Calculated properties

r2SCAN+rVV10 gives YLa4S4 (I4/m, no. 87) a C16 of 18.6 GPa.
r²SCAN gives Zn8Ag3Sc (P3m1, no. 156) a ρλ along the worst axis of 20.5 ×10⁻¹⁶ Ω m².
r2SCAN with spin–orbit coupling gives P-copper tungsten sulfide a hole-band spin splitting of 0.00 meV, a spin splitting of the conduction band of 28 meV and a conduction-band spin-splitting coefficient α of 0.34 eV Å.
r²SCAN predicts that Ga2AgIrBa (P4/mmm, no. 123) has an average Ba Bader charge of 1.31 e, an average Ir Bader charge of -1.32 e, an average Ag Bader charge of -0.35 e and an average Ga Bader charge of 0.18 e.
r²SCAN predicts that Ni2GeSe4 (Pnma) has a mh* (∥ a) of 1.2 mₑ, a hole effective mass along the c axis of 2.2 mₑ and a mh* along b of 3.4 mₑ.
r²SCAN predicts that Zr2HfSc2 (Cmcm, no. 63) (remark: metallic, and in good metals electrons carry most of the heat) has a B/G of 2.40, a P-wave velocity VP of 4.28 km/s, a transverse speed of sound of 2.22 km/s, an average speed of sound of 2.48 km/s, a T_Debye of 257 K and a κph,min of 0.59 W m-1 K-1.
HSE06 gives rock-salt lead polonide a calculated smallest direct gap of 0.65 eV and a calculated energy gap including spin-orbit interaction of 0.00 eV.
r²SCAN gives MgTiIr2 (P4/mmm) a titanium 3d occupation number per atom of 2.8, a band center ε_3d − EF of occupied Ti states of -3.57 eV, an iridium 5d occupation number per atom of 8.2 and a band center ε_5d − EF of occupied Ir states of -3.56 eV.
r²SCAN gives Zr3RhZn2 (P4/mmm) a reflectance at a wavelength of 450 nm of 45 %, a reflectance at a wavelength of 550 nm of 58 %, a reflectance at a wavelength of 633 nm of 62 % and a reflectance at a wavelength of 650 nm of 62 %.
r2SCAN+rVV10 gives InNaK2Cl6 (P2_1/c, no. 14) an average Bader volume of K of 21.1 Å³, an average Bader volume of Na of 8.9 Å³, an average Bader volume of In of 13.4 Å³ and an average Bader volume of Cl of 32.9 Å³.
r²SCAN predicts that Mn11Ge8 (Pnma, no. 62) has a density of electronic states at εF of 0.45 per eV per atom.
r²SCAN predicts that Sr5In2Bi (I4/mcm) has a saturation magnetisation μ_0M_s of 0.083 T and a spin polarization at EF of 11 %.